With r²SCAN+U, we obtain for Mn3Sb(PO4)4 (Pm) an electron mass parallel to the b-axis of 0.57 m_e, an electron mass parallel to the a-axis of 1.9 m_e and an effective electron mass in the c direction of 8.9 m_e. Calculations on CsPN2 (C2/c) with DFT-r2SCAN yield an electron effective mass perpendicular to the ab plane of 0.38 m_e, an electron mass parallel to the a-axis of 0.47 m_e and an electron mass parallel to the b-axis of 0.54 m_e. With r²SCAN+rVV10, we obtain for C2H18MgN2O12S2 (P-1) an effective mass of electrons at an angle of 15° to [101] of 0.65 m_e, an effective mass of electrons (3° from the normal to the a–c plane) of 0.85 m_e and an effective mass of electrons at an angle of 12° to [10−1] of 1.3 m_e. With DFT-r2SCAN, we obtain for Al2Ge2O7 (C2/c) an electron effective mass at 12° from the normal to the ab plane of 0.39 m_e, a me* (12° from [100]) of 0.42 m_e and an electron mass parallel to the b-axis of 0.43 m_e. Calculations on Ba2TeO5 (C2/c) with DFT-r2SCAN yield an electron effective mass at 3° from the normal to the ab plane of 0.48 m_e, a me* (3° from [100]) of 0.63 m_e and an electron mass parallel to the b-axis of 0.75 m_e. With r²SCAN+rVV10, we obtain for BaAuScSe3 (Cmcm) an electron mass parallel to the a-axis of 0.47 m_e, an effective electron mass in the c direction of 2.6 m_e and an electron mass parallel to the b-axis of 2.9 m_e. With r²SCAN+rVV10, we obtain for C26H32N2NiO2S4 (P-1) a me* (3° from [100]) of 4.3 m_e. Calculations on CaAgGe2O6 (C2/c) with DFT-r2SCAN yield an effective mass of electrons at an angle of 21° to [101] of 14 m_e and an electron mass parallel to the b-axis of 18 m_e. Calculations on RbTlSnBr4 (I4mm) with r²SCAN+rVV10 yield a mn* parallel to the (001) plane of 0.18 m_e and an effective electron mass in the c direction of 25 m_e. With r²SCAN+rVV10, we obtain for YBiO2I2 (P4mm) a mn* parallel to the (001) plane of 0.22 m_e and an effective electron mass in the c direction of 0.60 m_e. Calculations on C12H20N6O2 (P-1) with r²SCAN+rVV10 yield an effective mass of electrons at an angle of 11° to the crystallographic b axis of 1.2 m_e, an electron m* at 14° relative to the c axis of 4.6 m_e and an electron effective mass at 8° from the normal to the bc plane of 11 m_e. Calculations on Ba6PtRu2O12Cl2 (P-3m1) with DFT-r2SCAN yield a mn* parallel to the (001) plane of 2.8 m_e. Calculations on C10H10O2S2 (C2/c) with r²SCAN+rVV10 yield an electron mass parallel to the b-axis of 1.7 m_e, an electron effective mass at 16° from the normal to the ab plane of 3.1 m_e and a me* (16° from [100]) of 4.2 m_e. Calculations on Tl3UNp2S6 (C2/m) with r²SCAN+rVV10 yield an electron mass parallel to the a-axis of 1.0 m_e, an electron mass parallel to the b-axis of 1.4 m_e and an electron effective mass perpendicular to the ab plane of 6.8 m_e. Calculations on C14H12Ag2N8S2 (Aea2) with r²SCAN+rVV10 yield an electron mass parallel to the a-axis of 1.7 m_e, an effective electron mass in the c direction of 8.2 m_e and an electron mass parallel to the b-axis of 39 m_e. With r²SCAN+rVV10, we obtain for InHCl (I4/mmm) a mn* parallel to the (001) plane of 0.49 m_e and an effective electron mass in the c direction of 3.9 m_e. Calculations on LiVPO4 (Cmcm) with r²SCAN+U yield an electron mass parallel to the a-axis of 1.2 m_e, an effective electron mass in the c direction of 1.6 m_e and an electron mass parallel to the b-axis of 1.6 m_e. With r²SCAN+rVV10, we obtain for Rb2TeSe2 (Cmc21) an electron mass parallel to the a-axis of 0.28 m_e, an effective electron mass in the c direction of 0.48 m_e and an electron mass parallel to the b-axis of 25 m_e. With r²SCAN+U, we obtain for FeRhTeO6 (P42nm) a mn* parallel to the (001) plane of 0.82 m_e and an effective electron mass in the c direction of 1.4 m_e. With r²SCAN+rVV10, we obtain for WMo2S6 (P-6m2) a mn* parallel to the (001) plane of 0.50 m_e and an effective electron mass in the c direction of 5.4 m_e. With r²SCAN+rVV10, we obtain for BaLaAgTe2S (Cmcm) an electron mass parallel to the a-axis of 0.39 m_e, an electron mass parallel to the b-axis of 0.63 m_e and an effective electron mass in the c direction of 0.87 m_e. With r²SCAN+rVV10, we obtain for CdH10C8O12 (P-1) an electron mass parallel to the a-axis of 1.1 m_e and an effective mass of electrons (6° from the normal to the a–c plane) of 43 m_e. With r²SCAN+rVV10, we obtain for Ba3Sr3As4P2 (P-62m) a mn* parallel to the (001) plane of 1.2 m_e and an effective electron mass in the c direction of 0.13 m_e. With r²SCAN+rVV10, we obtain for KGdS2 (R-3m) a mn* parallel to the (001) plane of 0.64 m_e and an effective electron mass in the c direction of 0.79 m_e.